Computed values

Calculations on a triclinic Cu6Ga6Te5Se7(10-1) slab [P1] with r2SCAN+rVV10 yield a surface energy of 0.6 J m⁻².